Calculated properties

r²SCAN on r²SCAN+rVV10 geometries gives a Mo atom (in Cl3HMoS; bonded to 3 Cl and S, and to O of the surface) of the adsorbed product of the step O-MoCl4* + H2S → O-MoCl3(SH)* + HCl (earlier: MoCl5 binds at O-H and loses Cl as HCl) on α-cristobalite SiO₂ (101) with silanol number α_OH = 4.9 nm⁻² (single silanols) (at a coverage of 0.61/nm²) (remark: the product may have lower forms) a ground-state q_Bader(Mo) of 2.07 e and a ground-state spin moment on the molybdenum atom of 0.83 μ_B.
r2SCAN predicts that a molybdenum-for-titanium substitution in Ti₂CN [I4₁/amd] (atomically ordered alloy) has a Bader charge on Mo of 1.54 e, a Mo magnetic moment of 0.0 μ_B, an Ω_rel of 0.8 Å³, a minimum Mo-C distance of 2.07 angstrom and a minimum Mo-N distance of 2.17 angstrom.
r2SCAN gives amorphous GeO₂ with one added Mo atom (0 charge state, average over supercells) (remark: a learned potential made the glass) a Bader atomic charge of Mo at the migration starting point of 2.30 e, a total spin moment at the initial state (IS) of the hop of 2 μ_B, a closest-atom distance from Mo at the starting site for migration of 1.90 angstrom and a lattice strain energy of the amorphous network before the migration jump of 11.84 eV.
r2SCAN gives an interstitial Mo solute atom in organically modified silicate glass (SiCOH) with two methyl groups to every three Si (q = +1, ensemble mean over amorphous models, lowest-energy site in each) (remark: the glass is a bond-switching model) a Bader charge of Mo of 1.32 e and a total magnetic moment of 3.5 μ_B.